First-principles data

| compound | symmetry | system | theory | result |
|---|---|---|---|---|
| GeSe$_3$ | P2$_1$/m, #11 | biaxially strained by +1.6% in the (001) plane, cell otherwise fixed | r²SCAN+rVV10 | average nearest-neighbor distance 2.395 Å; minimum first-shell distance around Ge 2.591 Å; longest Ge bond length in the first coordination shell 3.152 Å |
| As$_2$AuCuO$_2$Se$_2$ | P-4m2, #115 | - | TM | volume per atom 15 A^3/atom |
| Pt3Ni | P4/mmm | - | r²SCAN | formation energy -0.1 eV atom⁻¹ |
| Ag$_3$CuRu$_2$ | Amm2, #38 | +0.75% (001) biaxial strain | r²SCAN | longest Ru bond length in the first coordination shell 2.955 Å; (001) out-of-plane strain -0.723 % |